Computed values

crystal & symmetry & case & functional & remark & result \\
\hline
Mg₂AgInSe₄ & I-42m, no. 121 & - & HSE06 hybrid DFT & - & isotropic shear modulus μ (Hill approximation) 16.12 GPa; isotropic Young's modulus in the Voigt–Reuss–Hill (VRH) scheme 43.59 GPa; elastic constant C11 62.32 GPa; elastic constant C12 43.30 GPa; elastic constant C13 42.65 GPa; elastic constant C33 59.70 GPa \\
HfCuGaAl & Pmmm, no. 47 & Au at the Ga position, 1 out of 8 & HSE06 hybrid DFT & - & substitutional energy 0.46 eV \\
HgZnS₂ & Pmc2₁, no. 26 & (010) facet, slab thickness = 6.9 Å & r2SCAN meta-GGA & - & electron affinity (EA) 4.26 eV \\
AgSbS₂ & P2/c, no. 13 & - & DFT (PBEsol) & without LO-TO splitting & highest optical phonon frequency at Γ 281 cm-1 \\
WMo₂Ge₆ & Fmmm, no. 69 & (100) facet, slab thickness = 4.7 Å & DFT (PBEsol) & - & surface energy σ 1.82 J/m^2 \\
Ba₂CdB₂O₆ & - & slab cut parallel to the (100) plane, about 8 Å thick, with lead in place of the outermost barium & PBEsol+SOC & - & electron affinity (EA) 3.27 eV \\
BaOsF₆ & R-3m, no. 166 & Ca at the Ba position, 1 out of 4 & r²SCAN+rVV10 & - & substitutional energy 1.30 eV \\
Rb₅AgO₂Te & P4/mmm, no. 123 & neutral Ag vacancy, calculated in a cell of 36 atoms & r2SCAN meta-GGA & - & average displacement of first-nearest-neighbor atoms away from the defect site 0.142 Å; maximum change in position of a host atom 0.142 Å \\
Nb2Co3Ag & Ama2 & - & HSE06 hybrid DFT & doubtful: it includes the strain energy of another functional's geometry & E_f 0.59 eV/atom \\
La3RhPt2In3 & P31m & Pb substituting for In, 1 in 9 & r²SCAN+SOC & - & DOS within ~0.4 eV of E_F 0.637 states/eV per atom \\
rock salt AlN & - & Cl at the N position, 3.7% Cl-doped & DFT (PBEsol) & doubtful: the moment doesn't fit the electron count, so bands are partly filled on this k-mesh & total magnetization of the cell 0.667 μ_B; max. atomic spin moment m_s 0.094 μ_B \\
LaCr₂P₂ & I4/mmm, no. 139 & (101) facet, slab thickness = 3.6 Å & rev-vdW-DF2 & - & net magnetization 0.08 μ_B/atom \\